With optPBE-vdW, we obtain for α-magnesium chloride ([11̄00]–[112̄0] shear strain: +3.6%) a lowest optical phonon at the zone centre (negative if imaginary) of 149.3 cm⁻¹.
Calculations on silver thiophosphate (space group P4̄3m) with BLYP yield a lowest optical phonon at the zone centre (negative if imaginary) of 15.28 cm⁻¹.
With PET-MAD-S 1.6+D3(BJ) (machine-learned potential), we obtain for Rb₃HCl₂ (space group P3̄m1) a lowest optical phonon at the zone centre (negative if imaginary) of 52.25 cm⁻¹.
With GGA-PBEsol, we obtain for WIr₂Ni (space group P4/mmm) a lowest optical phonon at the zone centre (negative if imaginary) of -56.09 cm⁻¹.
With GGA-PBEsol, we obtain for CaAlGa₃O₇ (space group P1) a lowest optical phonon at the zone centre (negative if imaginary) of 80.95 cm⁻¹.
With PET-OMat-S+D3(BJ) (machine-learned potential), we obtain for Sn₃Si₂Ge (space group Imm2) (ε_biax = -0.5% in the (001) plane) a lowest optical phonon at the zone centre (negative if imaginary) of 57.12 cm⁻¹.
With SevenNet-l3i5 (machine-learned potential), we obtain for NaCuSe (space group P6̄m2) a lowest optical phonon at the zone centre (negative if imaginary) of 69.43 cm⁻¹.
Calculations on AlBN₂ (space group Pmn2₁) (at a pressure of 8 GPa) with r2SCAN meta-GGA yield a lowest optical phonon at the zone centre (negative if imaginary) of 296.9 cm⁻¹, a mean lattice thermal conductivity at 300 K of 90.36 W/(m K) and a mean lattice thermal conductivity at 300 K with a single isotope of each element of 92.67 W/(m K).
With DFT-LDA, we obtain for SnSiS₄ (space group I4̄) a lowest optical phonon at the zone centre (negative if imaginary) of 90.62 cm⁻¹.
With GGA-PBEsol, we obtain for In₃GaP₄ (space group P4̄m2) a lowest optical phonon at the zone centre (negative if imaginary) of 58.51 cm⁻¹.
With r2SCAN meta-GGA, we obtain for In₂AlP₃ (space group Cmc2₁) a lowest optical phonon at the zone centre (negative if imaginary) of 62.51 cm⁻¹, a mean lattice thermal conductivity at 300 K of 29.32 W/(m K) and a mean lattice thermal conductivity at 300 K with a single isotope of each element of 29.40 W/(m K).
With PET-OMat-S (machine-learned potential), we obtain for Cs2HgGeS4 (space group C2) a lowest optical phonon at the zone centre (negative if imaginary) of 31.18 cm⁻¹.
With r2SCAN meta-GGA, we obtain for Ga₄In₂PSb₅ (space group P3m1) (+2.4% (112̄0) biaxial strain, out-of-plane dimension fixed) a lowest optical phonon at the zone centre (negative if imaginary) of 27.87 cm⁻¹.
With PBEsol+D3, we obtain for K₂HOCl (space group P2₁/m) a lowest optical phonon at the zone centre (negative if imaginary) of 58.02 cm⁻¹.
With HSE06 hybrid DFT, we obtain for MgZrIrCo (space group F-43m) (+3% biaxial strain in the (110) plane, other dimensions held) a lowest optical phonon at the zone centre (negative if imaginary) of 161.4 cm⁻¹.
Calculations on NiAs-type IrSn (at a pressure of 1.5 GPa) with HSE06 hybrid DFT yield a lowest optical phonon at the zone centre (negative if imaginary) of 109.4 cm⁻¹.
Calculations on TiWSe₂Te₂ (space group P6̄m2) with rVV10 yield a lowest optical phonon at the zone centre (negative if imaginary) of 19.11 cm⁻¹.
Calculations on LiInTe2 (space group P-3m1) (-0.75% uniaxial strain along [11-20]) with DFT-LDA yield a lowest optical phonon at the zone centre (negative if imaginary) of 89.43 cm⁻¹.
Calculations on MgCu₂GeTe₄ (space group I4̄2m) (at a pressure of 2 GPa) with PET-OMat-S (machine-learned potential) yield a lowest optical phonon at the zone centre (negative if imaginary) of 38.82 cm⁻¹.
Calculations on AgCuSn₄ (space group P4/mmm) with HSE06 hybrid DFT yield a lowest optical phonon at the zone centre (negative if imaginary) of 40.82 cm⁻¹.
Calculations on Sc₂SiGe (space group Amm2) ([010]–[001] shear strain: +3.38%) with PET-OMAD-S (machine-learned potential) yield a lowest optical phonon at the zone centre (negative if imaginary) of 146.6 cm⁻¹.
Calculations on Rh₃Ir (space group Pm3̄m) (uniaxial strain ε = -1.5% along [001]) with HSE06 hybrid DFT yield a lowest optical phonon at the zone centre (negative if imaginary) of 165.0 cm⁻¹.
With GGA-PBEsol, we obtain for Hf₃ZrS₈ (space group P2/m) (remark: doubtful: the cell's symmetry or starting geometry may have kept it from a lower structure) a lowest optical phonon at the zone centre (negative if imaginary) of 11.66 cm⁻¹.
Calculations on GaY₂BP₄ (space group Pm) with r2SCAN meta-GGA yield a lowest optical phonon at the zone centre (negative if imaginary) of -139.7 cm⁻¹.
With PET-OMAD-S (machine-learned potential), we obtain for AgCd2AlTe4 (space group I-42m) (+3% biaxial strain in the (001) plane) a lowest optical phonon at the zone centre (negative if imaginary) of 34.83 cm⁻¹.
Calculations on tetragonal germanium dioxide ([001]–[110] shear strain: +6.75%) with rigid-ion Morse (force field) yield a lowest optical phonon at the zone centre (negative if imaginary) of 190.9 cm⁻¹.
Calculations on Rb₂CsKAg₄S₄ (space group C2/m) (+2% (100) biaxial strain, out-of-plane dimension fixed) with CHGNet 0.3.0 (machine-learned potential) yield a lowest optical phonon at the zone centre (negative if imaginary) of 27.80 cm⁻¹.
Calculations on HfW₃Se₇Te (space group P3m1) with rVV10 yield a lowest optical phonon at the zone centre (negative if imaginary) of 12.69 cm⁻¹.
Calculations on Mo₃SSe₄Te (space group Cm) (ε_biax = -1.2% in the (100) plane) with rVV10 yield a lowest optical phonon at the zone centre (negative if imaginary) of 81.14 cm⁻¹.
With optB88-vdW, we obtain for V₂CN (space group P6̄m2) a lowest optical phonon at the zone centre (negative if imaginary) of 284.7 cm⁻¹.
Calculations on Na₂BaSrBi₂ (space group P4̄m2) with r²SCAN+D3(BJ) yield a lowest optical phonon at the zone centre (negative if imaginary) of 44.84 cm⁻¹, a mean electronic relative permittivity of 6.811 and a long-wavelength refractive index (mean over directions) of 2.610.
With r2SCAN meta-GGA, we obtain for Nb₂V₃Fe (space group R3̄m) (ε_biax = +1.5% in the (0001) plane) a lowest optical phonon at the zone centre (negative if imaginary) of 129.7 cm⁻¹.